First-principles data

Calculations on (NH4)2C4O4 in C2/m, No. 12 with DFT-HSE06 yield a computed direct band gap of 4.50 eV.

With DFT-HSE06, we obtain for In14MgO24Tc in P1, No. 1 a computed direct band gap of 2.22 eV.